Computed values

compound & case & method & remark & result \\
\hline
RuCp adsorbed on Ru(0001) & - & rev-vdW-DF2 & - & net charge of the adsorbed species by Bader analysis 0.12 e; work function shift on adsorption at 1 adsorbate per 1.02 nm² -0.83 eV; ω_max of the adsorbate (harmonic) 3163 1/cm \\
Al(CH3)3I adsorbed on Cu(111) & - & rev-vdW-DF2 & an adsorbate has partly split & net charge of the adsorbed species by Bader analysis -0.35 e; work function shift on adsorption at 1 adsorbate per 0.9 nm² -0.05 eV; ω_max of the adsorbate (harmonic) 3011 1/cm \\
SiC/Mo(321) & - & rev-vdW-DF2 & - & net charge of the adsorbed species by Bader analysis -1.33 e; work function shift on adsorption at 1 adsorbate per 1.11 nm² 0.10 eV; ω_max of the adsorbate (harmonic) 548 1/cm \\
BuSH adsorbed on bare NiAl(110) & coverage 1.08 per nm², intact & r²SCAN+rVV10 & - & net charge of the adsorbed species by Bader partitioning 0.02 e; change in work function on adsorption (ΔΦ) -1.03 eV \\
adsorbed CH2N on Co/Si-terminated CoSi(100) & - & rev-vdW-DF2 & - & net charge of the adsorbed species by Bader analysis -1.26 e; work function shift on adsorption at 1 adsorbate per 1.17 nm² -0.22 eV; ω_max of the adsorbate (harmonic) 3081 1/cm \\
SiH3 adspecies on the Si termination of Mo5Si3(110) & - & rev-vdW-DF2 & - & net charge of the adsorbed species by Bader analysis -0.20 e; work function shift on adsorption at 1 adsorbate per 1.01 nm² -0.03 eV; ω_max of the adsorbate (harmonic) 2101 1/cm \\
Al(C2H5)3 adsorbed on Al-terminated θ-CuAl2(001) precovered with 2.2 acac per nm² & 1.83 nm² cell, acac: acetylacetonate & rev-vdW-DF2 & the surface itself rearranges; the layer rearranges into a higher form than its reference, and a lower one may exist; the layer has a lower arrangement that the search missed & net charge of the adsorbed species by Bader analysis -0.02 e; ΔΦ_ads 0.39 eV; ω_max of the adsorbate (harmonic) 2978 1/cm \\
N2H4(ad) on a Rh(111) slab preloaded with 1.3 acac ligands per nm² & 1.57 nm² cell, acac: acetylacetonate & rev-vdW-DF2 & - & net charge of the adsorbed species by Bader analysis 0.32 e; ΔΦ_ads -0.64 eV; ω_max of the adsorbate (harmonic) 3396 1/cm \\